{"formula": "thiogallate-type Al2CdSe4", "xc": "hybrid DFT (HSE06)", "remark": "doubtful: it includes the strain energy of another functional's geometry", "heat of formation [eV/atom]": -1.0}
{"formula": "HfAl2MgO6", "sg": "R3, #146", "xc": "hybrid DFT (HSE06)", "remark": "doubtful: it includes the strain energy of another functional's geometry", "heat of formation [eV/atom]": -3.2}
{"formula": "BiBaNa", "sg": "P4/nmm, #129", "xc": "PET-OMat-S (machine-learned potential)", "heat of formation [eV/atom]": -0.7}
{"formula": "Hf2Si2TeSe", "sg": "P4mm", "xc": "r2SCAN-L", "heat of formation [eV/atom]": -0.9}
{"formula": "Nb4Ti2C3", "sg": "P-3m1, #164", "xc": "hybrid DFT (HSE06)", "heat of formation [eV/atom]": -0.7}
{"formula": "Cs3FrAt4", "sg": "Im-3m, #229", "xc": "hybrid DFT (HSE06)", "heat of formation [eV/atom]": -1.8}
{"formula": "Zn2SSe", "sg": "I-42d, #122", "xc": "N12", "heat of formation [eV/atom]": -0.7}
{"formula": "ScTiZn", "sg": "P4/nmm", "xc": "hybrid DFT (HSE06)", "heat of formation [eV/atom]": -0.2}
{"formula": "Li2ZrSe3", "sg": "C2/m", "xc": "DFT (r2SCAN)", "heat of formation [eV/atom]": -1.5}
{"formula": "Sn3C6Si", "sg": "R3m, #160", "xc": "DFT (PBEsol)", "heat of formation [eV/atom]": 1.0}
{"formula": "Zn3Si", "sg": "Cmmm", "xc": "DFT (r2SCAN)", "heat of formation [eV/atom]": 0.2}
{"formula": "VWTe4", "sg": "P-6m2, #187", "xc": "DFT (PBEsol)", "remark": "doubtful: it includes the strain energy of another functional's geometry", "heat of formation [eV/atom]": -0.1}